Formula & Case & Theory & Maximum PM-phase persistent d-shell moment [μB] & max. instantaneous d moment [μB] & Quasiparticle mass enhancement 1/Z \\
\hline
W$_2$IrRh & film, in (110) orientation,, ≈8 Å thick, Rh → Co substitution at the outermost Rh sites & PBEsol+DMFT & 0.404 & 1.523 & 1.192 \\